- Fe monomer on Pt(111): RPBE (remark: the same calculation in r2SCAN+rVV10 missed its lab check on metal adatoms) adsorption energy from the free atom (negative if bound) -3.896 eV
- Y monomer on Ru(10-10): PBEsol (remark: the same calculation in r2SCAN+rVV10 missed its lab check on metal adatoms) adsorption energy from the free atom (negative if bound) -6.738 eV